First-principles data

(V_N + F) complex near the h-BN/monolayer-WSe₂ interface, 1.9 Å into the h-BN from interface 1
functional: HSE06+D3(BJ)
remark: one site in one model; this method missed its lab check
isotropic B-11 hyperfine coupling of the atom with the most spin (charge state +1): 439.1 MHz